crystal; functional; remark; Ea from the adsorbed reactant [eV]
reaction Ru(CH3)(Cp)* → Ru(CH3)* + (Cp)* on Ru(0001); optB88-vdW//rev-vdW-DF2; "the same calculation in rev-vdW-DF2 missed its lab check; DFT didn't follow the whole path"; 0.36